First-principles data

| crystal | space group | method | remark | result |
|---|---|---|---|---|
| cubic Mn24Al5 | I-43m | r²SCAN | - | elastic constant (C11) 182 GPa; elastic constant (C12) 20.8 GPa; elastic constant (C44) 50.8 GPa |
| triclinic C7H9ClN4O4S | P-1 | r2SCAN+rVV10 | - | elastic constant (C11) 17.1 GPa; elastic constant (C12) 12.1 GPa; elastic constant (C13) 14.0 GPa; elastic constant (C22) 44.7 GPa; elastic constant (C23) 18.1 GPa; elastic constant (C33) 25.4 GPa |
| monoclinic CuAuSeS3 | P2_1/m | r²SCAN | - | elastic constant (C44) 28.9 GPa; elastic constant (C55) 27.4 GPa; elastic constant (C66) 24.3 GPa; elastic constant (C15) 1.7 GPa; elastic constant (C25) 6.9 GPa; elastic constant (C35) 16.1 GPa |
| rhombohedral Sc2SiSe | R-3m | r²SCAN | - | elastic constant (C11) 133 GPa; elastic constant (C12) 47.0 GPa; elastic constant (C13) 53.5 GPa; elastic constant (C33) 142 GPa; elastic constant (C44) 64.8 GPa; elastic constant (C14) 16.2 GPa |
| monoclinic C2S2Cl4 | P2_1/c | r2SCAN+rVV10 | - | elastic constant (C46) 4.9 GPa |
| orthorhombic ScPd3Ga | Cmcm | r²SCAN | elastically unstable | elastic constant (C11) 213 GPa; elastic constant (C12) 130 GPa; elastic constant (C13) 78.3 GPa; elastic constant (C22) 186 GPa; elastic constant (C23) 136 GPa; elastic constant (C33) 213 GPa |
| SrBe2(PO4)2 | P21/c | r²SCAN | - | elastic constant (C46) -6.3 GPa |
| tetragonal C24H20O4PRe | I-4 | r2SCAN+rVV10 | - | elastic constant (C16) 2.0 GPa |
| monoclinic Ni2Cu3Zn4 | C2/m | r²SCAN | - | elastic constant (C44) 84.4 GPa; elastic constant (C55) 46.6 GPa; elastic constant (C66) 97.0 GPa; elastic constant (C15) 43.3 GPa; elastic constant (C25) -11.0 GPa; elastic constant (C35) -28.8 GPa |
| orthorhombic LaYRu2Zn | Imm2 | r²SCAN | - | elastic constant (C44) 16.8 GPa; elastic constant (C55) 32.1 GPa; elastic constant (C66) 30.7 GPa |
| monoclinic ordered Ta0.5Nb2.5Ru2 | C2/m | r²SCAN | - | elastic constant (C46) 5.1 GPa |
| trigonal EuMn2P2 | P-3m1 | r²SCAN | - | elastic constant (C11) 122 GPa; elastic constant (C12) 32.2 GPa; elastic constant (C13) 27.4 GPa; elastic constant (C33) 129 GPa; elastic constant (C44) 57.1 GPa; elastic constant (C14) 10.6 GPa |
| Sc5Rh | C2/m | r²SCAN | - | elastic constant (C44) 41.5 GPa; elastic constant (C55) 35.5 GPa; elastic constant (C66) 39.2 GPa; elastic constant (C15) -3.7 GPa; elastic constant (C25) -12.1 GPa; elastic constant (C35) 11.2 GPa |
| tetragonal Y2Ni3GaSi4 | P-4m2 | r²SCAN | - | elastic constant (C11) 232 GPa; elastic constant (C12) 64.3 GPa; elastic constant (C13) 112 GPa; elastic constant (C33) 202 GPa; elastic constant (C44) 81.3 GPa; elastic constant (C66) 64.0 GPa |
| SrV2O(PO4)2 | Pnma | r2SCAN+U | - | elastic constant (C44) 33.6 GPa; elastic constant (C55) 22.7 GPa; elastic constant (C66) 58.2 GPa |
| triclinic Y6NiI10 | P-1 | r2SCAN+rVV10 | - | elastic constant (C45) 0.5 GPa; elastic constant (C46) -1.0 GPa; elastic constant (C56) -0.3 GPa |
| monoclinic Zr3Pd2Si4 | C2/m | r²SCAN | - | elastic constant (C44) 82.2 GPa; elastic constant (C55) 73.8 GPa; elastic constant (C66) 96.8 GPa; elastic constant (C15) -27.0 GPa; elastic constant (C25) -1.8 GPa; elastic constant (C35) -7.1 GPa |
| tetragonal Rh3AgZn4 | P4/mmm | r²SCAN | - | elastic constant (C11) 215 GPa; elastic constant (C12) 140 GPa; elastic constant (C13) 129 GPa; elastic constant (C33) 221 GPa; elastic constant (C44) 86.2 GPa; elastic constant (C66) 105 GPa |
| monoclinic Cr2ZrS4 | C2/m | r²SCAN | - | elastic constant (C44) 33.8 GPa; elastic constant (C55) 52.5 GPa; elastic constant (C66) 55.4 GPa; elastic constant (C15) 0.3 GPa; elastic constant (C25) 1.7 GPa; elastic constant (C35) 16.0 GPa |
| monoclinic La3Zn3Al | C2/m | r²SCAN | - | elastic constant (C11) 82.0 GPa; elastic constant (C12) 39.6 GPa; elastic constant (C13) 26.6 GPa; elastic constant (C22) 87.0 GPa; elastic constant (C23) 21.9 GPa; elastic constant (C33) 86.9 GPa |
| monoclinic Y4Ag2In5 | P2/m | r²SCAN | - | elastic constant (C11) 119 GPa; elastic constant (C12) 43.3 GPa; elastic constant (C13) 49.2 GPa; elastic constant (C22) 68.8 GPa; elastic constant (C23) 55.9 GPa; elastic constant (C33) 112 GPa |
| ScHf3Al8 | R3m | r²SCAN | - | elastic constant (C11) 252 GPa; elastic constant (C12) 50.9 GPa; elastic constant (C13) 56.6 GPa; elastic constant (C33) 245 GPa; elastic constant (C44) 106 GPa; elastic constant (C14) 7.8 GPa |
| monoclinic Ba2Mg3F10 | C2/m | r²SCAN | - | elastic constant (C11) 152 GPa; elastic constant (C12) 50.4 GPa; elastic constant (C13) 53.6 GPa; elastic constant (C22) 128 GPa; elastic constant (C23) 58.5 GPa; elastic constant (C33) 100 GPa |
| tetragonal Zr5S4 | I4/m | r²SCAN | - | elastic constant (C16) 14.3 GPa |